Simulation summary

* Pb4SSe3 in R-3m, +2% uniaxial strain along [11-20]: PBEsol lattice constant c 41.58 Å, density 8.169 g/cm³, mean distance to the nearest neighbour 3.011 Å, shortest distance from S to its first shell of neighbours 2.960 Å, longest distance from S to its first shell of neighbours 2.985 Å, mean transverse strain -0.648 %
* MgAuSn in F-43m, on the lattice of MgCuSn: LDA density of states within about 0.2 eV of the Fermi level 0.301 states/eV per atom, mean Fermi velocity 11.01 10⁵ m/s
* triclinic SnSi3O8 in P1, lattice parameters set to Si3GeO8 values: PBEsol (remark: doubtful) hole mass (harmonic mean over directions) 3.555 m_e
* trigonal Si4Ge2CSn in P3m1, P3m1 configuration, 8% heteroatomic pairs: GFN1-xTB (tight binding) volume 20.6 Å³/atom
* tetragonal WTaGe2Si2 in P4/mmm: PBEsol lowest optical phonon at the zone centre (negative if imaginary) 128.3 cm⁻¹
* monoclinic HfSnTi2O8 in P2: PBE (remark: doubtful) mean electron effective mass 1.41 m_e
* orthorhombic Eu2MgO3 in Immm: PBEsol longest distance from Eu to its first shell of neighbours 2.549 Å
* trigonal HgMg3S4 in P3m1: SevenNet-0 (machine-learned potential) elastic constant C44 17.35 GPa, Poisson's ratio (Hill average) 0.339, longitudinal speed of sound in a polycrystal 4.656 km/s, transverse speed of sound in a polycrystal 2.297 km/s, elastic Debye temperature 265.9 K
* PdAuAgPb in R-3m, at 5 GPa: r2SCAN density of states within about 0.2 eV of the Fermi level 0.297 states/eV per atom
* LuBiAl2O6 in Fm-3m, at 3 GPa: r2SCAN volume 10.0 Å³/atom
* La2ReO5 in P4/n: r²SCAN+D3(BJ) lowest optical phonon at the zone centre (negative if imaginary) 69.26 cm⁻¹
* tetragonal AuCuSb in P4/nmm: PET-OMat-S (machine-learned potential) formation energy 0.04 eV/atom